DFT results

Task: estimate the DD-RSH-CAM result for hydrogen in an interstitial position in CdMg3Te4 (P-43m, cubic).
Answer: E(-1/+1) - E_VBM 1.75 eV and E_CBM - E(-1/+1) 1.59 eV

Task: estimate the HSE result for a fluorine dopant on an oxygen site in MgNa4TeO6 (C2, monoclinic) (4c site (0.24, 0.35, 0.71)).
Answer: E(0/+1) - E_VBM 3.40 eV, donor ionization energy (0/+1) 1.21 eV, acceptor ionization energy (-1/0) 3.74 eV and E_CBM - E(-1/0) 0.87 eV